Simulation summary

MPB, on r2SCAN+rVV10 with the gap of HSE06 predicts that MoSi₂N₄ (P6₃/mmc) has a minimum center-to-center spacing of two waveguides at a wavelength of 1550 nm of 1292 nm.

MPB, on r2SCAN with the gap of HSE06 gives Ge₂W₂Mo₃N₄Te₆S₂ (P3) a minimum center-to-center spacing of two waveguides at a wavelength of 1550 nm of 942 nm.

MPB, on r2SCAN with the gap of HSE06 gives AgCuSb2Se4 (P21/c) a minimum center-to-center spacing of two waveguides at a wavelength of 1550 nm of 895 nm.

MPB, on r2SCAN with the gap of HSE06 gives LiAsTe₂ (R3̄) (gap: HSE06, wavelength: 1550, height: 310) a minimum center-to-center spacing of two waveguides at a wavelength of 1550 nm of 1117 nm.